According to rev-vdW-DF2, MoHgF₆ (space group Fm3̄m, #225) has a minimum Mo–neighbor distance d_min of 1.850 Å.